r2SCAN predicts that CaO2 (space group C2/c) (at 300 K) has a frequency below which heat is carried in 100 nm grains (50%) of 150 cm-1 and a frequency below which heat is carried in 100 nm grains (90%) of 272 cm-1.

r2SCAN+U predicts that V<sub>2</sub>TiO<sub>6</sub> (space group Cm, monoclinic) (at 600 kelvin) has a frequency below which heat is carried in 100 nm grains (50%) of 94 cm-1 and a frequency below which heat is carried in 100 nm grains (90%) of 329 cm-1.

r2SCAN predicts that YInAs<sub>2</sub>O<sub>8</sub> (space group I-4m2, tetragonal) (at 600 kelvin) has a frequency below which heat is carried in 100 nm grains (50%) of 80 cm-1 and a frequency below which heat is carried in 100 nm grains (90%) of 269 cm-1.

r2SCAN+U gives CrCaF<sub>5</sub> (space group C2/c, monoclinic) (at 300 kelvin) a frequency below which heat is carried in 100 nm grains (50%) of 97 cm-1 and a frequency below which heat is carried in 100 nm grains (90%) of 375 cm-1.